{"compound": "lithium aluminum oxide (LiAlO2)", "space_group": "P4_12_12", "system": "(001) face, 11.0 Å film", "method": "PBEsol+D3", "electron affinity χ [eV]": 2.5}
{"compound": "potassium molybdenum silver carbide (KMo2AgC2)", "space_group": "P-6m2", "system": "neutral Ag vacancy defect, 24-atom cell", "method": "PBE", "mean density of states in a window of roughly ±0.4 eV centred on E_F [states/eV per atom]": 0.624}
{"compound": "intermetallic Co4Pd(010) surface", "space_group": "Immm", "system": "5.3 Å film", "method": "PBE", "electron work function [eV]": 4.6}
{"compound": "B2O3", "space_group": "R-3c", "system": "sheet, 2 layers", "method": "rev-vdW-DF2", "calculated minimum direct energy gap [eV]": 5.474}